- NbCo (P63/mmc), neutral Nb vacancy (16-fold site), 36-atom cell: rev-vdW-DF2 density of states within about 0.4 eV of the Fermi level 1.214 states/eV per atom
- NbTiCN (No. 187), neutral nitrogen-on-carbon antisite defect (next to 4 Nb and 1 Ti), 36-atom cell: DFT-HSE06 density of states within about 0.4 eV of the Fermi level 0.401 states/eV per atom
- PdNa2H6 (No. 225), (111) facet, 12.5 Å film: DFT-PBEsol surface energy 0.2 J/m2
- GaPdNb6 (No. 200), gallium-site indium, 1 in 4: DFT-HSE06 density of states within about 0.4 eV of the Fermi level 0.949 states/eV per atom
- anatase TiO2 (No. 141), titanium-site bismuth, 1 in 10: DFT-r2SCAN net spin moment of the cell 1 μB, largest spin moment on one atom 0.147 μB
- Ni2Co7 (No. 162), (10-11) facet, 9.4 Å film: DFT-PBEsol work function 4.6 eV
- B13C2 (No. 166), boron-site nitrogen (next to 5 B and 1 C), 1 in 52: DFT (LDA) (remark: doubtful: it includes the strain energy of another functional's geometry) substitution energy -0.5 eV
- SrPt3P (C2/m), Al substituting for Pt (12-fold site), 1 in 18: r²SCAN+SOC density of states within about 0.4 eV of the Fermi level 0.383 states/eV per atom
- AcOBr (No. 129), (100) facet, 10.7 Å film: DFT-HSE06 electron affinity 1.4 eV
- SnGe4Si (No. 119), (100) facet, 8.2 Å film, hydrogen-capped: LAK electron affinity 3.2 eV
- Al2GaInS6 (No. 146), aluminum-site cadmium (site 1 of 2), 1 in 6: DFT-PBEsol (remark: doubtful: the moment doesn't fit the electron count, so bands are partly filled on this k-mesh) net spin moment of the cell 0.719 μB, largest spin moment on one atom 0.047 μB
- MgZn3Si2O8 (Imm2), neutral Si-on-Zn antisite (4-fold site), 28-atom cell: evGW0@r²SCAN computed gap between filled and empty levels 2.591 eV
- ZnIr2Zr (No. 225), iridium-site ruthenium, 1 in 16: r²SCAN+SOC density of states within about 0.4 eV of the Fermi level 0.177 states/eV per atom
- PdCoLaSb2 (No. 129): MACE-MPA-0 (machine-learned potential) elastic constant C44 27.00 GPa, Poisson's ratio (Hill average) 0.355, longitudinal speed of sound in a polycrystal 3.887 km/s, transverse speed of sound in a polycrystal 1.841 km/s, elastic Debye temperature 222.1 K
- KZrTe2, (11-20) film, about 8 Å thick (on the ordered crystal's own axes): DFT-PBEsol work function 3.5 eV
- AgAu2Sr5 (No. 69), gold-site nickel, 1 in 8: optB86b-vdW density of states within about 0.4 eV of the Fermi level 0.645 states/eV per atom